Within hybrid DFT (HSE06), monoclinic Rb4Bi2O5 (Cm, no. 8) is found to have a calculated minimum direct energy gap of 4.11 eV, a calculated Eg^SOC of 3.89 eV and a calculated smallest direct gap including spin–orbit coupling (SOC) of 4.03 eV.
Within DFT (r2SCAN), trigonal Y2PdPt3In2 (P3m1, no. 156) is found to have an In 5s PDOS per atom integrated over occupied states of 1.2, an EF-referenced center of mass of the occupied In 5s partial DOS of -6.21 eV, an In 5p PDOS per atom integrated over occupied states of 2.1 and an EF-referenced center of mass of the occupied In 5p partial DOS of -3.31 eV.
Within DFT (r2SCAN), Ti8VGa2 (Immm) is found to have a Ti 3d PDOS per atom integrated over occupied states of 2.9, an EF-referenced center of mass of the occupied Ti 3d partial DOS of -1.28 eV, a V 3d PDOS per atom integrated over occupied states of 4.0, an EF-referenced center of mass of the occupied V 3d partial DOS of -1.55 eV, a Ga 4s PDOS per atom integrated over occupied states of 1.2 and an EF-referenced center of mass of the occupied Ga 4s partial DOS of -6.80 eV.
orthorhombic Sr3Au9In2 (Immm, no. 71) was studied in DFT (r2SCAN), where its atomic volume equals 22.9 Å^3/atom.
tetragonal AcAgOS (P4/nmm, no. 129) was studied in DFT (r2SCAN), where its atomic volume equals 20.1 Å^3/atom.
Within r2SCAN+rVV10, rhombohedral NbRuTe (R-3m, no. 166) is found to have an imaginary part of the interband dielectric function at 3 eV of 18 and an imaginary part of the interband dielectric function at 5 eV of 17.
monoclinic Ca2YHfAs4 (P2/m, no. 10) was studied in DFT (r2SCAN), where its principal EFG component Vzz at the Y site equals 0.76 ×10²¹ V/m², its η of the EFG at Y equals 0.82, its principal EFG component Vzz at the Hf site equals -4.05 ×10²¹ V/m², its η of the EFG at Hf equals 0.42, its Hf quadrupolar coupling constant CQ (absolute value) equals 330 MHz and its highest zero-field quadrupole resonance frequency of the Hf nuclei equals 69.5 MHz.
Within r2SCAN+rVV10, orthorhombic SrTb2Se4 (Pnma, no. 62) is found to have a bulk modulus B0 of 55 GPa.
tetragonal MgPt6In (P4/mmm, no. 123) was studied in DFT (r2SCAN), where its bare intraband plasma frequency ħω_p equals 5.47 eV, its smallest principal Drude plasma energy ħω_p equals 5.34 eV, its lowest plasmon excitation energy equals 23.08 eV, its fraction of incident sunlight absorbed by an opaque specimen equals 35 %, its visible light transmittance of a 10 nm film equals 13 % and its width of the hyperbolic frequency range equals 0.00 eV.
Within r2SCAN shifted to the HSE06 gap, SrOsO3 (C2/m) is found to have a calculated absorption onset energy minus bandgap of 0.09 eV, a photon energy hν at the 10 per micron onset of direct absorption of 2.39 eV, a direct absorption coefficient at 589 nm of 0.00 per μm and an ideal solar cell efficiency for a 0.5 μm thick absorber with direct absorption only of 14.7 %.
Within r2SCAN+rVV10, tetragonal ordered SrSe0.8S0.2 (I4/mmm, no. 139) is found to have a Pugh's ratio B/G of 1.51, a compressional wave velocity of 4.54 km/s, a shear-wave speed cs of 2.69 km/s, a Debye sound velocity vD of 2.98 km/s, a θD of 287 K and a minimum lattice thermal conductivity of 0.58 W m-1 K-1.
Within DFT (r2SCAN), tetragonal Hf2RhSi2 (P4/mbm, no. 127) is found to have a shear modulus of 115 GPa, a Young's modulus of elasticity of 286 GPa, a Poisson coefficient of 0.24, a crystallographic density Dx of 10.6 g cm⁻³, a bulk modulus of elasticity of 184 GPa and a universal anisotropy index (5G_V/GR + KV/KR − 6) of 0.15.
Within DFT (r2SCAN), Dy3Ir3Ga8 (Immm) is found to have a Ga 4p PDOS per atom integrated over occupied states of 2.2 and an EF-referenced center of mass of the occupied Ga 4p partial DOS of -3.53 eV.
C22H22Cl2S2 (P-1) was studied in r2SCAN+rVV10, where its energy above the convex hull equals 108 meV/atom, its E_coh per atom equals 4.87 eV/atom and its crystallographic density Dx equals 1.53 g cm⁻³.
monoclinic rubidium lithium molybdate (Cc, no. 9) was studied in DFT (r2SCAN), where its atomic volume equals 18.4 Å^3/atom.
orthorhombic Sc5Al2Bi2 (Cmce, no. 64) was studied in DFT (r2SCAN), where its formation energy from the elements equals -0.62 eV/atom.
Within hybrid DFT (HSE06), KHPO3F (P21) is found to have a calculated bandgap of 7.18 eV.
monoclinic Y2RuGa2 (C2/m, no. 12) was studied in DFT (r2SCAN), where its plasma frequency ωp equals 2.40 eV, its square root of the mean-square Fermi velocity equals 2.69 ×10⁵ m/s, its λ × ρ0 equals 24.6 ×10⁻¹⁶ Ω m², its minimum plasma frequency equals 2.21 eV, its maximum plasma energy ħω_p equals 2.64 eV and its electrical resistivity times electron mean free path (ρ·λ) for transport along the best axis equals 22.7 ×10⁻¹⁶ Ω m².
Within DFT (r2SCAN), Zr8Fe2Zn (C2/m) is found to have a maximum sphere-projected spin moment of 1.48 Bohr magnetons.
Within r2SCAN+rVV10, tetragonal Na2BaSnTe4 (I-42m, no. 121) is found to have an elastic constant C11 of 45.2 GPa, an elastic constant C12 of 18.2 GPa, an elastic constant C13 of 15.3 GPa, an elastic constant C33 of 45.5 GPa, an elastic constant C44 of 12.0 GPa and an elastic constant C66 of 1.4 GPa.
Within DFT (r2SCAN), K3BS3O12 (Ibca) is found to have an O 2p PDOS per atom integrated over occupied states of 4.8 and a VBM-referenced center of mass of the occupied O 2p partial DOS of -3.11 eV.
monoclinic C13H13N3O4 (Pc, no. 7) was studied in r2SCAN+rVV10, where its formation energy from the elements equals -0.22 eV/atom.
monoclinic Ba2Mg3Ga2 (C2/m, no. 12) was studied in DFT (r2SCAN), where its reflectance at 450 nm equals 52 %, its reflectance at 550 nm equals 54 %, its reflectance at 633 nm equals 50 % and its reflectance at 650 nm equals 49 %.
Within r2SCAN+rVV10 shifted to the HSE06 gap, tetragonal Cs3PaCl8 (I-42m, no. 121) is found to have a RI (long-wavelength limit) of 1.77, an ion-clamped dielectric constant of 3.13, a refractive index at a wavelength of 589 nm of 1.83, an optical anisotropy Δn in the long-wavelength limit of 0.035, a birefringence at 589 nm of 0.055 and an Abbe value of 13.
Within r2SCAN+U, rhombohedral Ra2YWO6 (R-3m, no. 166) is found to have an ab-plane hole mass of 4.2 m_0 and a c-axis hole mass mh,c of 3.0 m_0.
Within r2SCAN+rVV10, rhombohedral ordered Cs0.5K0.5GaI4 (R-3, no. 148) is found to have a shortest Ga–I bond length of 2.55 angstrom, a shortest K–I bond length of 3.49 angstrom and a shortest Cs–I bond length of 4.04 angstrom.
monoclinic C8H6FKO3 (P2_1/c, no. 14) was studied in r2SCAN+rVV10, where its ⟨q_Bader⟩(K) equals 0.88 e, its ⟨q_Bader⟩(H) equals 0.08 e, its ⟨q_Bader⟩(C) equals 0.39 e, its ⟨q_Bader⟩(O) equals -1.26 e and its ⟨q_Bader⟩(F) equals -0.69 e.
tetragonal Tl2SrCu2F7 (I4/mmm, no. 139) was studied in DFT (r2SCAN), where its net magnetization equals 0.08 μB per atom.
Within r2SCAN shifted to the HSE06 gap with spin–orbit coupling, rhombohedral Cs2K2HgBi2 (R-3m, no. 166) is found to have a n(E ⊥ c) at 589 nm of 2.76 and a refractive index at 589 nm for light polarized along c of 4.73.
orthorhombic BaSrSnO4 (Cmcm, no. 63) was studied in DFT (r2SCAN), where its shear modulus equals 60.9 GPa, its Young's modulus of elasticity equals 156 GPa, its Poisson coefficient equals 0.28, its crystallographic density Dx equals 6.17 g cm⁻³, its bulk modulus of elasticity equals 117 GPa and its universal anisotropy index (5G_V/GR + KV/KR − 6) equals 0.22.
rhombohedral Y2SiTe (R-3m, no. 166) was studied in r2SCAN+rVV10, where its real permittivity ε′ at 633 nm equals 5.4 and its imaginary dielectric function ε2(633 nm) equals 11.
monoclinic RbK2GeF8 (P2/m, no. 10) was studied in DFT (r2SCAN), where its principal EFG component Vzz at the Rb site equals 5.57 ×10²¹ V/m², its η of the EFG at Rb equals 0.64, its Rb quadrupolar coupling constant CQ (absolute value) equals 18.0 MHz, its highest zero-field quadrupole resonance frequency of the Rb nuclei equals 9.58 MHz, its principal EFG component Vzz at the K site equals -0.89 ×10²¹ V/m² and its η of the EFG at K equals 0.32.